Simulation summary

Calculations on HF-mediated Si–O bond scission in the SiO2 model cluster Si(OH)2F-OSiH3 in water (no further explicit waters, etchant at 1 mol/L, associative path) with r2SCAN-D4/SMD//B3LYP-D4 (remark: this method missed its lab check) yield an effective activation Gibbs energy at 25 °C (maximum rise above the lowest preceding minimum, reactants included) of 84.7 kJ/mol and a lg(k/s⁻¹) per bond from Eyring theory at 25 °C and c(etchant) = 1 mol/L of -2.0.